1. bare ruthenium(0001), tricarbonyl(2,3-dimethylbutadiene)ruthenium adsorbed on a full inhibitor layer of butylphosphonic acid (bound by BuPO3H2 → PC4H10O3* + ½ H2; 5.7 per nm²), less one molecule per cell,, 1.57 nm² periodic slab model: r2SCAN+rVV10 (remark: not checked against measurements; the reference layer relaxed to a lower form) non-dissociative adsorption energy (negative if bound) -0.45 eV
2. amorphous MoO$_{3}$, OH coverage 4.1 nm⁻² (native MoOx model), (cyclopentadienyl)tris(dimethylamido)hafnium adsorbed, 1.46 nm² periodic slab model: HSE06-D3(BJ)//r2SCAN+rVV10 (remark: not checked against measurements; an electron probably moves on adsorption; its electronic state is in doubt; one patch of a glass that a learned potential made) non-dissociative adsorption energy (negative if bound) -1.51 eV
3. bare molybdenum(110), MoO2Cl2 adsorbed on a full inhibitor layer of trimethylamine (bound by NMe3 → C3H8N* + ½ H2; 3.3 per nm²), less one molecule per cell,, 1.54 nm² periodic slab model: r2SCAN+rVV10 (remark: not checked against measurements; a better pose may have been missed; its electronic state is in doubt) non-dissociative adsorption energy (negative if bound) -4.56 eV
4. amorphous Si3N4 with 4.3 NH2 and 4.3 NH per nm², carrying the product of N-H* + Mo(NtBu)2(NMe2)2 → N-Mo(NtBu)2(NMe2)* + HNMe2, H2 adsorbed, 2.33 nm² periodic slab model: rev-vdW-DF2//r2SCAN+rVV10 (remark: not checked against measurements; one patch of a glass that a learned potential made; the slab has a lower form) non-dissociative adsorption energy (negative if bound) -0.10 eV
5. bare tungsten(110), tetrakis(dimethylamido)hafnium adsorbed on a full inhibitor layer of acetic acid (bound by AcOH → C2H3O2* + ½ H2; 7.4 per nm²), 1.48 nm² periodic slab model: rev-vdW-DF2//r2SCAN+rVV10 (remark: not checked against measurements) non-dissociative adsorption energy (negative if bound) -0.51 eV
6. bare (001) face of TiSi$_{2}$ in the C54 structure (Strukturbericht notation), tetrakis(dimethylamido)hafnium adsorbed on a full inhibitor layer of trimethoxy(propyl)silane (bound by Si(nPr)(OMe)3 → SiC5H13O2* + CH3O*; 1.3 per nm²), 1.57 nm² periodic slab model: r2SCAN+rVV10 (remark: not checked against measurements; the slab has a lower form) non-dissociative adsorption energy (negative if bound) -0.79 eV
7. OH/H$_{2}$O-terminated GaN(0001), with OH on 3/4 and H$_{2}$O on 1/4 of the topmost Ga atoms, butanethiol adsorbed, 1.05 nm² periodic slab model: optB88-vdW//r2SCAN+rVV10 (remark: not checked against measurements; the polar slab has an unscreened field; the slab has a lower form) non-dissociative adsorption energy (negative if bound) -0.75 eV
8. methylated amorphous SiO2 (a model of SiOCH), with 2.8 Si-CH3 and 1.4 OH per nm², bis(diethylamino)silane adsorbed, 1.45 nm² cell: HSE06-D3(BJ)//r2SCAN+rVV10 (remark: not checked against measurements; one patch of a glass that a learned potential made; the slab may have a lower form) non-dissociative adsorption energy (negative if bound) -1.09 eV
9. amorphous Ta$_{2}$O$_{5}$ with 4.7 OH per 100 Å² of surface, MoOCl4 adsorbed, 1.27 nm² periodic slab model: HSE06-D3(BJ)//r2SCAN+rVV10 (remark: not checked against measurements; includes a surface proton's move; one patch of a glass that a learned potential made; the slab has a lower form) non-dissociative adsorption energy (negative if bound) -1.84 eV
10. AlN(0001), with NH2 on three in four of the top Al atoms and NH3 on the rest, bis(ethylcyclopentadienyl)ruthenium adsorbed, 1.00 nm² cell: HSE06-D3(BJ)//r2SCAN+rVV10 (remark: not checked against measurements; crowded by its periodic images; the polar slab has an unscreened field) non-dissociative adsorption energy (negative if bound) -0.85 eV
11. amorphous Al2O3 with 7.2 OH per nm², MoO2Cl2 adsorbed on a full inhibitor layer of benzenethiol (bound by PhSH + OH* → C6H5S* + H2O; 2.7 per nm²), 1.11 nm² cell: rev-vdW-DF2//r2SCAN+rVV10 (remark: not checked against measurements; one patch of a glass that a learned potential made; the slab has a lower form) non-dissociative adsorption energy (negative if bound) -1.02 eV
12. amorphous TiO2 with 4.1 OH per nm², tricarbonyl(2,3-dimethylbutadiene)ruthenium adsorbed, 1.46 nm² cell: r2SCAN+rVV10 (remark: not checked against measurements; one patch of a glass that a learned potential made) non-dissociative adsorption energy (negative if bound) -1.01 eV
13. Si(100)-(2×1), with one Cl on each dimer atom, AsH3 adsorbed, 1.18 nm² cell: rev-vdW-DF2//r2SCAN+rVV10 (remark: not checked against measurements) non-dissociative adsorption energy (negative if bound) -0.14 eV
14. bare platinum(111), HfCl4 adsorbed on a full inhibitor layer of acetic acid (bound by AcOH → C2H3O2* + ½ H2; 7.2 per nm²), 1.67 nm² periodic slab model: optB88-vdW//r2SCAN+rVV10 (remark: not checked against measurements) non-dissociative adsorption energy (negative if bound) -0.43 eV
15. bare copper(111), HfCl4 adsorbed on a full inhibitor layer of pivalic acid (bound by tBuCOOH → C5H9O2* + ½ H2; 3.4 per nm²), less one molecule per cell,, 1.48 nm² periodic slab model: r2SCAN+rVV10 (remark: not checked against measurements; the inhibitors move aside, over an unknown barrier) non-dissociative adsorption energy (negative if bound) -2.33 eV
16. TiN(111) capped by 1 ML O in the next-layer N positions, with one in three O bearing H, butylphosphonic acid adsorbed, 0.93 nm² periodic slab model: r2SCAN+rVV10 (remark: not checked against measurements) non-dissociative adsorption energy (negative if bound) -1.62 eV
17. amorphous HfO$_{2}$ with 6.7 OH per 100 Å² of surface, trimethylgallium adsorbed, 1.19 nm² periodic slab model: ωB97M-V//r2SCAN+rVV10 (remark: not checked against measurements; one patch of a glass that a learned potential made) non-dissociative adsorption energy (negative if bound) -1.13 eV
18. bare cobalt(0001), MoOF4 adsorbed, 0.84 nm² periodic slab model: r2SCAN+rVV10 (remark: the adsorbed molecule has a nearly broken bond) non-dissociative adsorption energy (negative if bound) -1.82 eV